baddeleyite-type HfO2, Ba substitutional on Hf next to an O-site vacancy, charge +1, spin 1/2, on the O site with 3 Hf at a mean 2.08 Å, about C1 symmetry, nucleus: Hf with 7 O at 2.05 to 2.19 Å, 2.07 Å from the atom with the most spin by r2SCAN on HSE06 geometries (remark: this charge is never the stable one) => net spin on the atom (in its Voronoi cell) -0.019 electrons
4H-SiC (P63mc), Al on Si's site next to Al on Si's site, 4H polytype, charge 0, spin 1, on the quasi-cubic site of Si and the quasi-cubic site of Si, about Cs symmetry, nucleus: Si with 4 C at 1.84 to 1.89 Å, 1.84 Å from the atom with the most spin by r2SCAN on HSE06 geometries (remark: the ground state is unsure; probably depends on the cell's size) => net spin on the atom (in its Voronoi cell) 0.005 electrons